DFT results

Ag2PtPd3S6 [P-3m1], at 8 GPa; PET-OMat-S (machine-learned potential); V/N: 17.0 Å3/atom
Ba2N [P4/nmm]; optPBE-vdW (remark: doubtful); N(E) within ~0.2 eV of EF: 0.575 states/eV per atom
calcium metavanadate [C2/m], -1% uniaxial strain along [001]; vdW-DF2; strain energy: 0.321 meV/atom; uniaxial stress σ (positive in tension): -0.599 GPa
SrFe2O6 [P-31m]; r²SCAN (remark: not the ground state); frequency of the lowest Γ-point optical mode (negative values denote imaginary frequencies): 124.9 cm^-1
MoCu2Br6 [R-3], -1.2% biaxial strain in the (0001) plane; rVV10; calculated band gap Eg: 0.00 eV
zinc orthosilicate [I-42m]; GAM (remark: doubtful: it includes the strain energy of another functional's geometry); ΔHf: -1.87 eV atom⁻¹ [experimental value: Zn2SiO4 (R-3): formation enthalpy = -1636.7 kJ/mol (298 K)]
Te5Se3O16 [Pm]; rVV10; effective mass of electrons: 1.01 m0
ordered NaSe0.75S0.25 [P3m1]; GGA-PBEsol (remark: without LO-TO splitting); highest optical phonon frequency at Γ: 338 cm^-1